When orthorhombic Al₂Ga₂InSb₅ (Imm2) is calculated with DFT-r2SCAN, the volume is 30.3 Å3/atom.
We ran SevenNet-l3i5 (machine-learned potential) on rhombohedral InYSe₂ (R3m) and found that its volume is 29.8 Å3/atom.
We ran DFT-r2SCAN on cubic AlCuNiZr (F4̄3m) (remark: without LO-TO splitting) and found that its highest-frequency Γ mode without LO–TO splitting is 280 cm⁻¹.
When YBi3O4Se2 (Amm2) (+0.5% biaxial strain in the (001) plane) is calculated with DFT-r2SCAN, the unit cell dimension a is 5.502 Å, the unit cell dimension b is 5.502 Å, the lattice parameter c is 12.19 Å, the theoretical density is 8.438 g/cm³, the ⟨dNN⟩ is 2.471 Å and the minimum first-shell distance around Se is 3.203 Å.
When tetragonal CuNaC₂ (P4/mmm) is calculated with rev-vdW-DF2, the E_form is 0.31 eV atom⁻¹.
When rhombohedral GaBP₂ (R3m) (+1.5% biaxial strain in the (10-10) plane) is calculated with DFT-HSE06, the calculated band gap is 1.01 eV.
When Sc2TiZnC (P4/mmm) is calculated with MACE-MPA-0 (machine-learned potential) (remark: without LO-TO splitting), the highest-frequency Γ mode without LO–TO splitting is 411 cm⁻¹.
When Ca3PbS4 (P4/mmm) (at 8 GPa) is calculated with DFT-PBEsol (remark: doubtful), the εs is 18.0.